Simulation summary

Calculations on FeSi2 (space group P42/mnm) with r2SCAN yield a minimum optical phonon frequency ω_min at the Γ point (imaginary modes negative) of 148.1 cm^-1.